DFT results

formula	space group	system	theory	remark	result	experiment
TaWZr2C4	P2/m	-	PBEsol	doubtful	mass density 10.75 g/cm^3	-
W3Te2S4	P1	-	r²SCAN+rVV10	-	mass density 8.216 g/cm^3; average nearest-neighbor distance 2.475 Å; a-axis length 5.656 Å; b lattice parameter 5.668 Å; cell parameter along the c axis 6.979 Å; mean interatomic distance between sulfur and its 3 nearest neighbouring atoms 2.405 Å	-
YRu2Cu2C	P4/mmm	-	r2SCAN	-	mass density 8.261 g/cm^3; average nearest-neighbor distance 2.215 Å; a-axis length 4.064 Å; cell parameter along the c axis 5.234 Å; average Cu-site bond length (5 nearest neighbors) 2.466 Å	-
Ag2Al2Se2TeS	P1	-	r2SCAN	-	mass density 4.862 g/cm^3; average nearest-neighbor distance 2.422 Å; a-axis length 5.926 Å; b lattice parameter 6.149 Å; cell parameter along the c axis 6.884 Å; mean interatomic distance between tellurium and its 4 nearest neighbouring atoms 2.693 Å	-
Li2LaInTe4	P2/m	-	r2SCAN	-	mass density 5.413 g/cm^3; average nearest-neighbor distance 2.994 Å; a-axis length 7.522 Å; b lattice parameter 4.387 Å; cell parameter along the c axis 7.639 Å; cell angle beta (conventional cell) 108.8 °	-
Nb3VRu2	Pm	-	PBEsol	-	mass density 9.540 g/cm^3; average nearest-neighbor distance 2.686 Å; mean interatomic distance between vanadium and its 8 nearest neighbouring atoms 2.714 Å; mean interatomic distance between niobium and its 8 nearest neighbouring atoms 2.724 Å	-
kesterite Ag2ZnSiSe4	-	-	r2SCAN	-	mass density 5.378 g/cm^3; average nearest-neighbor distance 2.404 Å; a-axis length 5.978 Å; cell parameter along the c axis 10.80 Å; average Si-site bond length (4 nearest neighbors) 2.291 Å	-
Cd3SSeTe	Imm2	-	r2SCAN	-	mass density 5.382 g/cm^3; average nearest-neighbor distance 2.645 Å; a-axis length 4.394 Å; b lattice parameter 4.395 Å; cell parameter along the c axis 18.40 Å; average Cd-site bond length (4 nearest neighbors) 2.683 Å	-
GaAl3As2P2	P3m1	-	r2SCAN	-	mass density 3.476 g/cm^3; average nearest-neighbor distance 2.395 Å; a-axis length 3.931 Å; cell parameter along the c axis 12.94 Å; average P-site bond length (4 nearest neighbors) 2.389 Å	-
Nb4CP2N	P-3m1	-	r2SCAN	-	mass density 7.032 g/cm^3; average nearest-neighbor distance 2.307 Å; a-axis length 3.309 Å; cell parameter along the c axis 11.44 Å; average Nb-site bond length (3 nearest neighbors) 2.215 Å	-
CdAl4Sb4Se	R3m	-	r2SCAN	-	mass density 4.455 g/cm^3; average nearest-neighbor distance 2.623 Å; a-axis length 4.362 Å; cell parameter along the c axis 53.36 Å; average Al-site bond length (4 nearest neighbors) 2.655 Å	-
TiNbV4	F-43m	-	r2SCAN	-	mass density 6.411 g/cm^3; average nearest-neighbor distance 2.650 Å; a-axis length 7.094 Å; average V-site bond length (6 nearest neighbors) 2.508 Å	-
HfAu4Si	Cmmm	-	PBEsol	-	mass density 15.85 g/cm^3; average nearest-neighbor distance 2.829 Å; a-axis length 4.941 Å; b lattice parameter 8.532 Å; cell parameter along the c axis 4.945 Å; average Si-site bond length (10 nearest neighbors) 2.848 Å	-
YZnAsS	R-3m	-	r²SCAN+D3(BJ)	-	mass density 5.026 g/cm^3; average nearest-neighbor distance 2.584 Å; a-axis length 4.233 Å; cell parameter along the c axis 33.38 Å; average As-site bond length (4 nearest neighbors) 2.554 Å	-
Ge5Si7	P3m1	-	r2SCAN	-	mass density 3.665 g/cm^3; average nearest-neighbor distance 2.385 Å; a-axis length 3.912 Å; cell parameter along the c axis 19.13 Å; average Ge-site bond length (4 nearest neighbors) 2.404 Å	-
phosphorus(III) fluoride (PF3)	Ama2	at 1 GPa	r²SCAN+D3(BJ)	-	mass density 2.356 g/cm^3; average nearest-neighbor distance 1.581 Å; smallest first-neighbour distance of phosphorus 1.580 Å; maximum distance from P to its first-shell neighbors 1.584 Å	-
CrZrAs2	P-3m1	-	r2SCAN	-	mass density 6.480 g/cm^3; average nearest-neighbor distance 2.615 Å; a-axis length 3.720 Å; cell parameter along the c axis 6.265 Å; average Zr-site bond length (8 nearest neighbors) 2.849 Å	-
BaEuIr2Ge6	Amm2	-	PBEsol	-	mass density 9.213 g/cm^3; average nearest-neighbor distance 2.596 Å; a-axis length 6.317 Å; b lattice parameter 6.283 Å; cell parameter along the c axis 10.08 Å; average Eu-site bond length (17 nearest neighbors) 3.375 Å	-
IrB	Pnma	-	PBEsol	-	mass density 15.18 g/cm^3; average nearest-neighbor distance 2.096 Å; a-axis length 5.754 Å; b lattice parameter 3.830 Å; cell parameter along the c axis 4.031 Å; shortest interatomic distance involving Ir 2.096 Å	-
Cd4ZnHgSe6	Cm	-	r2SCAN	-	mass density 5.908 g/cm^3; average nearest-neighbor distance 2.587 Å; a-axis length 22.28 Å; b lattice parameter 4.279 Å; cell parameter along the c axis 7.434 Å; cell angle beta (conventional cell) 109.4 °	-
Pt3InC	Pm-3m	-	r2SCAN	-	mass density 15.70 g/cm^3; average nearest-neighbor distance 2.286 Å; a-axis length 4.223 Å; average Pt-site bond length (2 nearest neighbors) 2.112 Å	-
VPd	P4/mmm	-	r2SCAN	-	mass density 9.419 g/cm^3; average nearest-neighbor distance 2.665 Å; a-axis length 2.665 Å; cell parameter along the c axis 3.907 Å; average Pd-site bond length (12 nearest neighbors) 2.698 Å	-
beryllium monosulfide (BeS)	P42/mnm	-	r2SCAN	-	mass density 2.259 g/cm^3; average nearest-neighbor distance 2.087 Å; a-axis length 5.907 Å; cell parameter along the c axis 3.460 Å; shortest interatomic distance involving Be 2.087 Å	BeS (cubic, F-43m): density = 2.36 g/cm³ (298 K)
La3Pt6Cu2Au	C2/m	-	PBEsol	-	mass density 14.55 g/cm^3; average nearest-neighbor distance 2.898 Å; a-axis length 10.11 Å; b lattice parameter 5.970 Å; cell parameter along the c axis 7.233 Å; cell angle beta (conventional cell) 91.60 °	-